Simulation summary

According to B2GP-PLYP-D3(BJ)//ωB97X-D3(BJ), the gas-phase dissociation BMe2(OEt) → BMe(OEt) + CH3 (remark: not checked against measurements) has a BDE(0 K) of 4.26 eV.

At the DFT-r2SCAN level, gallium substituting for zirconium in HfZrO4 (space group P-1, No. 2) (ordered alloy) shows an unpaired electron number in the q = +1 state of 0.0, an unpaired electron number in the q = 0 state of 1, an unpaired electron number in the q = -1 state of 0.0, an unpaired electron number in the q = -2 state of 1, an unpaired electron number in the q = -3 state of 0.0 and a μ_Ga in the PAW sphere at defect charge state q = -2 of 0.43 Bohr magnetons.

According to r²SCAN ΔSCF on r²SCAN+rVV10 geometries, an N atom (in C7H13HfN2; bonded to 2 H and Hf; accepting an H bond from O) of the adsorbed product of the step O-Hf(C5H5)(NMe2)2* + NH3 → O-Hf(C5H5)(NH2)(NMe2)* + HNMe2 (earlier: HfCp(NMe2)3 binds at O-H and loses NMe2 as HNMe2) on OH-terminated α-cristobalite SiO2(101) bearing 4.9 single Si–OH groups per square nanometer (surface concentration Γ = 0.61 nm⁻²) (remark: its lab check passed, but had no case like this; the product may have lower forms) has a N 1s core ionization energy (relative to the vacuum level of the surface with no adsorbate, calibrated using one experimental peak) of 403.80 eV.

At the LAK + Boltzmann transport with a constant mean free path level, BaPdSi3 (space group I4mm) (r2SCAN structure) (remark: not checked against measurements) shows an orbital contribution to the transverse MR ratio (3-axis avg., B·λ = 100 T·nm) of 1.2 %, an orbital contribution to the transverse MR ratio (3-axis avg., B·λ = 1000 T·nm) of 35 %, an orbital Δρ/ρ (B ∥ I, three-axis average, Bℓ = 100 T nm) of 0.61 % and an orbital Δρ/ρ (B ∥ I, three-axis average, Bℓ = 1000 T nm) of 14 %.

According to PBE0-D3(BJ)//ωB97X-D3(BJ), the gas-phase DEA reaction HfCl2(OH)2 + e⁻ → HfCl(OH)2⁻ + Cl (remark: not checked against measurements) has a 0 K thermochemical threshold energy of 4.56 eV.

According to rev-vdW-DF2, an adlayer of atomic B on Ni(111) (0.85 nm² cell) (remark: not checked against measurements) has a mean energy of formation per adsorbate from BH3(g) and H2(g) at 1.2 per nm² of -1.13 eV and a mean energy of formation per adsorbate from BH3(g) and H2(g) at 23.6 per nm² of -1.11 eV.

At the ωB97X-D3(BJ) level, gaseous GeH(GeH3)⁻ (doublet, anion of: (germyl)hydridogermanium) shows a center-to-ligand Ge-H separation of 1.609 angstrom, an internuclear separation R(Ge–Ge) of 2.461 angstrom and a Ge-Ge-H angle (at the central atom) of 90 degrees.

At the B2GP-PLYP-D3(BJ)//ωB97X-D3(BJ) level, the gas-phase DEA channel Mo(C4H6)(CO)2 + e⁻ → Mo(C4H6)(CO)⁻ + CO (ligand: butadiene) (remark: not checked against measurements; a ground state's spin is unsure) shows a 0 K thermochemical threshold energy of 1.17 eV.

According to DD-RSH-CAM, interstitial chlorine in ScAl7N8 (space group Cm, No. 8) (ordered alloy) (remark: a lower state may be missing; a charge may not be stable; the carriers may be the host's own; the guest may have taken a host atom's site; this method missed its lab check) has a most positive thermodynamically stable charge state of 4 e.

According to r²SCAN + transition-state theory with r²SCAN vibrations, the Al atom adsorbed on Al/Cu-terminated CuAl(100) (C2/m phase) (ideally cut from the bulk at the most stable terminating plane, unit-cell β of 125°) (remark: this method missed its lab check on pure metals' adatoms; this ideal face wouldn't be stable in equilibrium) has a log10 of the surface-defect hopping diffusivity in cm²/s at 300 °C, parallel to [0-10] of -4.9, a log₁₀ δD (surface mass transport, cm³/s, 100 °C, along [0-10], stoichiometric) of -19.2, a log₁₀ δD (surface mass transport, cm³/s, 300 °C, along [0-10], stoichiometric) of -15.8 and a log₁₀ δD (surface mass transport, cm³/s, 400 °C, along [0-10], stoichiometric) of -14.9.

At the r²SCAN+rVV10//rev-vdW-DF2 level, the reaction IrF6(g) + 3 SiH(CH3)3(g) → Ir(s) + 3 SiF(CH3)3(g) + 3 HF(g) (remark: this method missed its lab check, putting depositions too far uphill) shows a ZPE-uncorrected reaction energy (electronic energies only) of -10.31 eV, a reaction free energy ΔG(T = 200 °C, pi = 1 bar for each gas) of -11.51 eV, a reaction free energy ΔG(T = 300 °C, pi = 1 bar for each gas) of -11.79 eV and a reaction free energy ΔG(T = 400 °C, pi = 1 bar for each gas) of -12.07 eV.

According to DFT-HSE06, Cr on Ga's site in beta-Ga2O3 (space group C2/m) (charge 0, spin 3/2, on the Ga site with 6 O at a mean 2.00 Å, about Cs symmetry, nucleus: Cr with 6 O at 1.96 to 2.04 Å, part of the defect and with the most spin) (remark: transition-metal guests' couplings missed their lab check; the orbital term is left out, and may be large) has a ⁵³Cr hyperfine tensor eigenvalue with the smallest absolute value of 28.5 MHz, a ⁵³Cr principal hyperfine coupling constant (intermediate in magnitude) of 30.4 MHz, a largest-magnitude principal HFCC Aii(⁵³Cr) of 31.8 MHz and a core spin-polarisation contribution to the ⁵³Cr Fermi contact term of 55.4 MHz.